DFT results

* rhombohedral Sc₂Al₃BN₆ (#146), +2% isotropic strain within the (0001) plane: r2SCAN meta-GGA me* 1.55 m_0